DFT results

crystal & space group & method & avg. NN distance at the Co site (12 neighbors) [angstrom] \\
\hline
MnFe2Co3 & P2/m & DFT (PBEsol) & 2.430 \\
VCo & No. 11 & r2SCAN meta-GGA & 2.539 \\
Fe$_2$Pt$_3$Co & No. 12 & r2SCAN meta-GGA & 2.676 \\